First-principles data

## Si dangling bond (backed by three O) with As in place of the Si near the interface of SiO2 on Si0.5Ge0.5(001) strained to Si, at a depth of 3.2 Å in amorphous SiO2 from interface 2
HSE results
remark: one site in one model; shallow levels aren't counted
charge state with the lowest formation energy at every Fermi level in the Si0.5Ge0.5 gap: 0.00 e